## gas-phase reaction Ga(NMe2) → GaH + MeN=CH2
transition-state theory on PBE0-D3(BJ) results
remark: not checked against measurements; the saddle lies below the separated products
log10[k∞(200 °C)/s⁻¹]: -3.1
log10[k∞(300 °C)/s⁻¹]: -0.1
log10[k∞(400 °C)/s⁻¹]: 2.0

## the gas-phase reaction Sn(OEt)2 → Sn(OH)(OEt) + C2H4
transition-state theory on ωB97M(2)//PBE0-D3(BJ) results
remark: not checked against measurements
log10[k∞(200 °C)/s⁻¹]: -15.5
log10[k∞(300 °C)/s⁻¹]: -10.4
log10[k∞(400 °C)/s⁻¹]: -6.8

## gas-phase reaction GeMe3(OiPr) → GeHMe3 + Me2CO
transition-state theory on PBE0-D3(BJ) results
remark: not checked against measurements
log10[k∞(200 °C)/s⁻¹]: -13.9
log10[k∞(300 °C)/s⁻¹]: -9.2
log10[k∞(400 °C)/s⁻¹]: -5.9

## gas-phase reaction La(nPr)3 → LaH(nPr)2 + propene
transition-state theory on CCSD(T)//PBE0-D3(BJ) results
remark: not checked against measurements; the saddle lies below the separated products
log10[k∞(200 °C)/s⁻¹]: 5.1
log10[k∞(300 °C)/s⁻¹]: 6.6
log10[k∞(400 °C)/s⁻¹]: 7.7